Computed values

orthorhombic RhPtCuAl3 in Pmm2, No. 25 | PET-OMat-S (machine-learned potential) | volume: 17 Å³/atom
orthorhombic YBiO2Se in Cmcm, No. 63, +2.4% equibiaxial strain in (100), other strain components zero | mBJ | theoretical smallest direct gap: 2.510 eV